First-principles data

Ir(111), with a quarter layer of O in fcc hollows (2×2), surface Ir atom (bonded to 9 Ir, and to Cl of the adsorbate; 1.2 Å below the adsorbate-free surface's top heavy atom; one of 3 alike) beside reacted SiMeCl3 (split into CH3Cl2Si (on Ir and O) and Cl (on Ir)), coverage 0.98 per nm² by r2SCAN ΔSCF on r2SCAN+rVV10 geometries (remark: its lab check passed, but had no case like this; other products may be lower) -> core-level Ir 4f7/2 binding energy (from the Fermi level, calibrated to one measured line) 60.43 eV, core-level Ir 4f7/2 binding-energy shift (relative to the substrate's own line) -0.38 eV, initial-state part of the Ir 4f7/2 shift (relative to the substrate's own line) -0.41 eV, final-state (screening) part of the Ir 4f7/2 shift (relative to the substrate's own line) 0.03 eV